PBE gives FeCoB2 (space group P2_1/m) (uniaxially strained by -0.75% along [010]) a net magnetization of 0.27 μB per atom.

r2SCAN predicts that ordered Rb0.5K0.5H2N (space group Pm) has an effective mass of electrons of 0.44 m_e.

r2SCAN+D3(BJ) gives SiF4 (space group I4/mmm) (at 2 GPa) a directional harmonic mean hole mass ⟨1/mh*⟩⁻¹ of 2.155 m_e.

revPBE+D3(BJ) predicts that Ba8Bi4OH2 (space group I4/mmm) has a calculated direct gap Eg,dir of 0.500 eV.